Q: What does DFT-r2SCAN give for an O atom (of a hydroxyl; neighbours Ga at 1.97 Å (which has 5 O), In at 2.14 Å (5 O); H at 0.987 Å; 0.99 Å from the defect) at an O vacancy holding two H (charge +2; as one H on metal and a hydroxyl; the missing O was bonded to 3 In and 1 Zn; nearest metals In at 2.1 Å, In at 2.1 Å, In at 2.6 Å, Zn at 2.7 Å and Ga at 3.2 Å) in a-InGaZnO4 (cooling rate 3 K/ps) (remark: not checked against measurements; a learned potential made the glass; without the cell's charged background, about 0.2 eV higher per unit of positive charge; with the core hole its sign may differ)?
A: The initial-state O 1s binding-energy shift (relative to its element's mean in the defect-free film) is 0.62 eV and the initial-state O 1s binding-energy shift (relative to the same atom without the defect) is 0.96 eV.